1. tetragonal Fe3Co3Ni (I4mm, no. 107): EAM (force field) shear modulus (Hill average) 47.30 GPa, Young's modulus (Hill average) 128.1 GPa, elastic constant C11 246.5 GPa, elastic constant C12 56.52 GPa, elastic constant C13 137.7 GPa, elastic constant C33 157.0 GPa
2. hexagonal Nb4InGaB2 (P-6m2, no. 187), neutral Ga-on-In antisite defect (GaIn), pure-element reservoirs, 32-atom supercell: r²SCAN formation energy -0.07 eV
3. monoclinic Hf2TiGeO8 (P2/m, no. 10), neutral Ti-on-Hf antisite defect (TiHf), pure-element reservoirs, 24-atom supercell: GGA-PBEsol formation energy 1.09 eV
4. Fe3Ir8 (C2/m), (100) surface, 12.2 Å film: HSE (remark: doubtful: it includes the strain energy of another functional's geometry) surface energy 3.19 J/m2